Calculated properties

1. hexagonal HgGaSSe (space group P63mc, no. 186), at the lattice parameters of InGaSSe: rev-vdW-DF2 density of states within about 0.2 eV of the Fermi level 0.620 states/eV per atom
2. monoclinic Ni3PtCu4 (space group P2/m, no. 10): EAM (force field) (remark: without LO-TO splitting) highest zone-center phonon frequency 296 cm-1